Calculated properties

Y4CuIn in C2/c; DFT (r2SCAN); In 5p PDOS per atom integrated over occupied states: 2.6; centre of gravity of the occupied In 5p states with respect to the Fermi energy: -1.66 eV
AlNi<sub>2</sub>Zr<sub>2</sub> in P4/mbm; DFT (r2SCAN); Zr 4d PDOS per atom integrated over occupied states: 3.2; centre of gravity of the occupied Zr 4d states with respect to the Fermi energy: -2.38 eV; Ni 3d PDOS per atom integrated over occupied states: 8.8; centre of gravity of the occupied Ni 3d states with respect to the Fermi energy: -2.31 eV; Al 3p PDOS per atom integrated over occupied states: 2.5; centre of gravity of the occupied Al 3p states with respect to the Fermi energy: -2.64 eV
BBa<sub>2</sub>InPd<sub>6</sub> in R-3m; DFT (r2SCAN); Ba 5p PDOS per atom integrated over occupied states: 5.9; centre of gravity of the occupied Ba 5p states with respect to the Fermi energy: -13.50 eV; Pd 4d PDOS per atom integrated over occupied states: 9.4; centre of gravity of the occupied Pd 4d states with respect to the Fermi energy: -2.93 eV; In 5s PDOS per atom integrated over occupied states: 1.4; centre of gravity of the occupied In 5s states with respect to the Fermi energy: -6.05 eV
Ag<sub>2</sub>BaP<sub>4</sub> in Fddd; DFT (r2SCAN); Ba 5p PDOS per atom integrated over occupied states: 6.0; centre of gravity of the occupied Ba 5p states with respect to the Fermi energy: -14.00 eV; Ag 4d PDOS per atom integrated over occupied states: 9.8; centre of gravity of the occupied Ag 4d states with respect to the Fermi energy: -5.27 eV; P 3p PDOS per atom integrated over occupied states: 3.9; centre of gravity of the occupied P 3p states with respect to the Fermi energy: -4.25 eV
HoGa<sub>2</sub> (holmium digallide) in P6/mmm; DFT (r2SCAN); Ho 5d PDOS per atom integrated over occupied states: 2.0; centre of gravity of the occupied Ho 5d states with respect to the Fermi energy: -2.15 eV; Ga 4s PDOS per atom integrated over occupied states: 0.9; centre of gravity of the occupied Ga 4s states with respect to the Fermi energy: -7.35 eV; Ga 4p PDOS per atom integrated over occupied states: 2.3; centre of gravity of the occupied Ga 4p states with respect to the Fermi energy: -2.96 eV
IrO<sub>4</sub>Rb<sub>2</sub>Tl in I-4m2; DFT (r2SCAN); Ir 5d PDOS per atom integrated over occupied states: 6.4; Ir 5d-band center vs. VBM (occupied states): -4.19 eV; O 2p PDOS per atom integrated over occupied states: 4.9; O 2p-band center vs. VBM (occupied states): -3.00 eV
C<sub>12</sub>H<sub>10</sub>Cl<sub>2</sub>N<sub>6</sub>O<sub>8</sub> in P-1; r2SCAN+rVV10; C 2p PDOS per atom integrated over occupied states: 2.6; C 2p-band center vs. VBM (occupied states): -5.58 eV; H 1s PDOS per atom integrated over occupied states: 0.6; H 1s-band center vs. VBM (occupied states): -6.62 eV; O 2p PDOS per atom integrated over occupied states: 4.7; O 2p-band center vs. VBM (occupied states): -3.46 eV
SrCaH2Cl2 in P4mm; DFT (r2SCAN); H 1s PDOS per atom integrated over occupied states: 1.7; H 1s-band center vs. VBM (occupied states): -0.67 eV; Cl 3p PDOS per atom integrated over occupied states: 5.8; Cl 3p-band center vs. VBM (occupied states): -2.55 eV
LaMnOSb in P4/nmm; DFT (r2SCAN); Sb 5s PDOS per atom integrated over occupied states: 1.7; Sb 5s-band center vs. VBM (occupied states): -9.41 eV; Sb 5p PDOS per atom integrated over occupied states: 4.2; Sb 5p-band center vs. VBM (occupied states): -2.41 eV; O 2p PDOS per atom integrated over occupied states: 4.7; O 2p-band center vs. VBM (occupied states): -4.04 eV
Al<sub>2</sub>CaLaPd<sub>4</sub> in P-6m2; DFT (r2SCAN); La 5d PDOS per atom integrated over occupied states: 2.0; centre of gravity of the occupied La 5d states with respect to the Fermi energy: -2.46 eV; La 4f PDOS per atom integrated over occupied states: 0.2; centre of gravity of the occupied La 4f states with respect to the Fermi energy: -2.36 eV; Pd 4d PDOS per atom integrated over occupied states: 9.4; centre of gravity of the occupied Pd 4d states with respect to the Fermi energy: -3.36 eV
LaHfTaIr2 in I-4m2; DFT (r2SCAN); La 5d PDOS per atom integrated over occupied states: 2.2; centre of gravity of the occupied La 5d states with respect to the Fermi energy: -2.33 eV; La 4f PDOS per atom integrated over occupied states: 0.2; centre of gravity of the occupied La 4f states with respect to the Fermi energy: -2.06 eV; Hf 5d PDOS per atom integrated over occupied states: 3.0; centre of gravity of the occupied Hf 5d states with respect to the Fermi energy: -2.77 eV
B<sub>2</sub>Cs<sub>2</sub>S<sub>7</sub> in C2/c; r2SCAN+rVV10; Cs 5p PDOS per atom integrated over occupied states: 6.0; Cs 5p-band center vs. VBM (occupied states): -7.60 eV; B 2p PDOS per atom integrated over occupied states: 2.3; S 3p PDOS per atom integrated over occupied states: 4.4; S 3p-band center vs. VBM (occupied states): -2.78 eV
AuPd<sub>3</sub>Sn in C2/c; DFT (r2SCAN); Pd 4d PDOS per atom integrated over occupied states: 9.4; centre of gravity of the occupied Pd 4d states with respect to the Fermi energy: -2.79 eV; Au 5d PDOS per atom integrated over occupied states: 9.7; centre of gravity of the occupied Au 5d states with respect to the Fermi energy: -4.58 eV; Sn 5s PDOS per atom integrated over occupied states: 1.4; centre of gravity of the occupied Sn 5s states with respect to the Fermi energy: -8.16 eV
B<sub>2</sub>ClLaO<sub>4</sub> in P-1; DFT (r2SCAN); La 5d PDOS per atom integrated over occupied states: 1.1; La 5d-band center vs. VBM (occupied states): -2.61 eV; La 4f PDOS per atom integrated over occupied states: 0.2; La 4f-band center vs. VBM (occupied states): -1.75 eV; B 2p PDOS per atom integrated over occupied states: 1.1; B 2p-band center vs. VBM (occupied states): -5.30 eV
C<sub>8</sub>H<sub>24</sub>AsInSi<sub>2</sub> in P-1; r2SCAN+rVV10; In 5s PDOS per atom integrated over occupied states: 1.0; In 5s-band center vs. VBM (occupied states): -4.38 eV; In 5p PDOS per atom integrated over occupied states: 1.5; Si 3p PDOS per atom integrated over occupied states: 2.0; C 2p PDOS per atom integrated over occupied states: 3.7; C 2p-band center vs. VBM (occupied states): -4.18 eV
Nb<sub>2</sub>Ni<sub>2</sub>Sn in Cmmm; DFT (r2SCAN); Nb 4d PDOS per atom integrated over occupied states: 4.4; centre of gravity of the occupied Nb 4d states with respect to the Fermi energy: -2.48 eV; Ni 3d PDOS per atom integrated over occupied states: 8.8; centre of gravity of the occupied Ni 3d states with respect to the Fermi energy: -2.31 eV; Sn 5s PDOS per atom integrated over occupied states: 1.3; centre of gravity of the occupied Sn 5s states with respect to the Fermi energy: -8.45 eV
Ba<sub>3</sub>Sb in Pnma; r2SCAN+rVV10; Ba 5p PDOS per atom integrated over occupied states: 6.0; centre of gravity of the occupied Ba 5p states with respect to the Fermi energy: -14.54 eV; Sb 5s PDOS per atom integrated over occupied states: 1.8; centre of gravity of the occupied Sb 5s states with respect to the Fermi energy: -8.85 eV; Sb 5p PDOS per atom integrated over occupied states: 4.9; centre of gravity of the occupied Sb 5p states with respect to the Fermi energy: -2.11 eV
Pt12GaSn3 in P4/mmm; DFT (r2SCAN); Sn 5s PDOS per atom integrated over occupied states: 1.4; centre of gravity of the occupied Sn 5s states with respect to the Fermi energy: -8.19 eV; Sn 5p PDOS per atom integrated over occupied states: 2.5; centre of gravity of the occupied Sn 5p states with respect to the Fermi energy: -5.45 eV
FeGaNbRu in F-43m; DFT (r2SCAN); Nb 4d PDOS per atom integrated over occupied states: 4.1; Nb 4d-band center vs. VBM (occupied states): -3.46 eV; Fe 3d PDOS per atom integrated over occupied states: 6.9; Fe 3d-band center vs. VBM (occupied states): -1.91 eV; Ru 4d PDOS per atom integrated over occupied states: 7.4; Ru 4d-band center vs. VBM (occupied states): -3.14 eV
Au<sub>3</sub>Ge<sub>4</sub>La<sub>2</sub>Mn in P-4m2; DFT (r2SCAN); Au 5d PDOS per atom integrated over occupied states: 9.5; centre of gravity of the occupied Au 5d states with respect to the Fermi energy: -5.56 eV; Ge 4s PDOS per atom integrated over occupied states: 1.5; centre of gravity of the occupied Ge 4s states with respect to the Fermi energy: -8.80 eV; Ge 4p PDOS per atom integrated over occupied states: 3.0; centre of gravity of the occupied Ge 4p states with respect to the Fermi energy: -3.41 eV
BaSrNi in C2/m; r2SCAN+rVV10; Ba 5p PDOS per atom integrated over occupied states: 6.0; centre of gravity of the occupied Ba 5p states with respect to the Fermi energy: -14.22 eV; Ni 3d PDOS per atom integrated over occupied states: 9.1; centre of gravity of the occupied Ni 3d states with respect to the Fermi energy: -1.68 eV
Be<sub>3</sub>F<sub>9</sub>KV in P-6c2; r2SCAN+U; K 3p PDOS per atom integrated over occupied states: 6.0; K 3p-band center vs. VBM (occupied states): -14.06 eV; V 3d PDOS per atom integrated over occupied states: 3.4; V 3d-band center vs. VBM (occupied states): -0.58 eV; F 2p PDOS per atom integrated over occupied states: 5.6; F 2p-band center vs. VBM (occupied states): -6.71 eV
Co<sub>6</sub>Hf<sub>5</sub>Zn in Immm; DFT (r2SCAN); Hf 5d PDOS per atom integrated over occupied states: 3.2; centre of gravity of the occupied Hf 5d states with respect to the Fermi energy: -2.61 eV; Co 3d PDOS per atom integrated over occupied states: 7.8; centre of gravity of the occupied Co 3d states with respect to the Fermi energy: -2.20 eV; Zn 3d PDOS per atom integrated over occupied states: 9.9; centre of gravity of the occupied Zn 3d states with respect to the Fermi energy: -7.01 eV
CuHfIr<sub>2</sub> in P4/mmm; DFT (r2SCAN); Hf 5d PDOS per atom integrated over occupied states: 3.1; centre of gravity of the occupied Hf 5d states with respect to the Fermi energy: -3.39 eV; Ir 5d PDOS per atom integrated over occupied states: 8.1; centre of gravity of the occupied Ir 5d states with respect to the Fermi energy: -2.80 eV; Cu 3d PDOS per atom integrated over occupied states: 9.6; centre of gravity of the occupied Cu 3d states with respect to the Fermi energy: -3.00 eV
Pu<sub>2</sub>Te<sub>6</sub>Tl<sub>3</sub>Zr in C2/m; r2SCAN+rVV10; Zr 4d PDOS per atom integrated over occupied states: 2.8; Zr 4d-band center vs. VBM (occupied states): -2.89 eV; Te 5s PDOS per atom integrated over occupied states: 1.6; Te 5s-band center vs. VBM (occupied states): -11.41 eV; Te 5p PDOS per atom integrated over occupied states: 4.4; Te 5p-band center vs. VBM (occupied states): -2.92 eV
Zr3Ru3SiP2 in P-62m; DFT (r2SCAN); Zr 4d PDOS per atom integrated over occupied states: 3.1; centre of gravity of the occupied Zr 4d states with respect to the Fermi energy: -3.20 eV; Ru 4d PDOS per atom integrated over occupied states: 7.4; centre of gravity of the occupied Ru 4d states with respect to the Fermi energy: -2.90 eV; Si 3p PDOS per atom integrated over occupied states: 2.8; centre of gravity of the occupied Si 3p states with respect to the Fermi energy: -4.21 eV
C<sub>7</sub>H<sub>7</sub>FN<sub>2</sub>S in P2<sub>1</sub>/c; r2SCAN+rVV10; C 2p PDOS per atom integrated over occupied states: 2.6; C 2p-band center vs. VBM (occupied states): -5.10 eV; H 1s PDOS per atom integrated over occupied states: 0.6; H 1s-band center vs. VBM (occupied states): -6.62 eV; N 2p PDOS per atom integrated over occupied states: 3.9; N 2p-band center vs. VBM (occupied states): -6.00 eV
Zr2Co3Ge2 in R3m; DFT (r2SCAN); Ge 4p PDOS per atom integrated over occupied states: 3.2; centre of gravity of the occupied Ge 4p states with respect to the Fermi energy: -3.60 eV
C<sub>2</sub>N<sub>3</sub>OTi<sub>6</sub> in C2/m; DFT (r2SCAN); Ti 3d PDOS per atom integrated over occupied states: 2.6; centre of gravity of the occupied Ti 3d states with respect to the Fermi energy: -3.86 eV; C 2p PDOS per atom integrated over occupied states: 3.4; centre of gravity of the occupied C 2p states with respect to the Fermi energy: -3.98 eV; O 2p PDOS per atom integrated over occupied states: 5.0; centre of gravity of the occupied O 2p states with respect to the Fermi energy: -6.51 eV
AgCuF<sub>8</sub>Pd<sub>2</sub> in C2/m; r2SCAN+U; F 2p PDOS per atom integrated over occupied states: 5.6; centre of gravity of the occupied F 2p states with respect to the Fermi energy: -4.77 eV
MnNiPtAl in I-4m2; DFT (r2SCAN); Al 3p PDOS per atom integrated over occupied states: 2.6; centre of gravity of the occupied Al 3p states with respect to the Fermi energy: -4.25 eV
Li2LaNpO6 in R-3; DFT (r2SCAN); Np 5f PDOS per atom integrated over occupied states: 3.5; Np 5f-band center vs. VBM (occupied states): -1.87 eV; O 2p PDOS per atom integrated over occupied states: 4.7; O 2p-band center vs. VBM (occupied states): -1.82 eV